DFT results

r2SCAN meta-GGA gives monoclinic Co1 La1 Zn3 [P21/m] a formation energy of -0.2 eV per atom. r2SCAN+rVV10 shifted to the HSE06 gap gives C14H11CdClN4S [P-1] a refractive index at long wavelengths of 1.93, an electronic permittivity of 3.73, a refractive index at 589 nm of 2.07, a birefringence at long wavelengths of 0.593, a birefringence at 589 nm of 0.809 and an onset of direct absorption at 1 per μm of 3.02 eV.